DFT (PBEsol) gives PbZrO3 (space group Cmcm) a conduction-band effective mass of 0.30 mₑ.
DFT-LDA gives V2Ni (space group Fm-3m) a density of states within about 0.2 eV of the Fermi energy of 1.743 states/eV per atom.
DFT (PBEsol) gives NaCl-type AgF (+2.4% uniaxial strain along [001], other dimensions held) an avg. Fermi velocity vF of 2.277 10⁵ m/s.
DFT (PBEsol) predicts that rhombohedral NbKO3 has a density ρ of 4.665 g cm⁻³, a lattice constant a of 5.652 Å and a cell length c of 6.949 Å. Experimentally, NbKO3 (rhombic, Amm2) has a density of 4.64 g/cm³.